PBEsol gives Pd3PtO2Cl4 (C2/m) a cell volume per atom of 20 Å3/atom.

HSE06+D3(BJ) gives a 2D sheet of LaTe2S (Cmcm) (number of layers: 2) an electronic density of states near the Fermi level (within about 0.2 eV) of 0.141 states/eV per atom.